{"compound": "gaseous GeMe⁻", "system": "triplet, anion of: methylgermanium", "method": "ωB97X-D3(BJ)", "ZPE [eV]": 0.934, "lowest harmonic wavenumber ν̃_min [1/cm]": 490, "maximum harmonic wavenumber ν̃_max [1/cm]": 3078}